DFT results

crystal & symmetry & system & method & remark & result \\
\hline
Zn$_{5}$S$_{2}$SeTe$_{2}$ & I$\bar{4}$m2, tetragonal & - & r²SCAN+rVV10 & - & theoretical lowest direct band-gap energy E$_{dir}$ 1.518 eV \\
Y6Sb5Se & C2/m & Si substituting for Sb (site 2 of 3), 1 in 15 & r2SCAN & - & substitution energy E$_{sub}$ 1.1 eV \\
actinium vanadium aluminum oxide (Ac$_{2}$VAlO$_{6}$) & Fm$\bar{3}$m, cubic & Pb replacing Al, 1-in-4 replacement & r²SCAN+rVV10 & - & M$_{tot}$ per cell 9 μ_B; maximum spin magnetic moment on a single atom 1.959 μ_B \\
sodium chromium fluoride (Na$_{2}$CrF$_{4}$) & P2$_{1}$/c, monoclinic & (010) slab, 9.4 Å thick & r²SCAN+rVV10 & - & ionisation energy 2.8 eV \\
RuIrCuAl intermetallic & P4mm, tetragonal & (110) slab, 6.1 Å thick & r2SCAN & - & mean distance to the closest neighbouring atom 2.487 angstrom; distance between the top and bottom atomic planes of the slab 4.445 angstrom; shortest nearest-neighbor distance 2.383 angstrom \\
cesium rubidium scandium fluoride (Cs$_{2}$RbScF$_{6}$) & Fm$\bar{3}$m, cubic & - & HSE06+BSE & - & binding energy E$_{b}$ of the lowest-energy direct exciton 2.617 eV; optical gap (lowest bright exciton) 6.302 eV; refractive index at λ = 589 nm from the Bethe–Salpeter equation 1.586 \\
zirconium titanium selenide (Zr$_{2}$TiSe$_{6}$) & P$\bar{3}$m1, trigonal & Nb replacing Zr, 1-in-8 replacement & HSE06+D3(BJ) & doubtful: a missing or small moment may come from starting with too little spin, or none & theoretical occupied-unoccupied gap 0.000 eV \\
ScHfCoZn intermetallic & P4mm, tetragonal & - & r2SCAN & - & cell length a 3.229 angstrom; unit-cell parameter c 6.536 angstrom; calculated density 8.474 g/cm3; mean distance to the closest neighbouring atom 2.767 angstrom; shortest nearest-neighbor distance 2.697 angstrom \\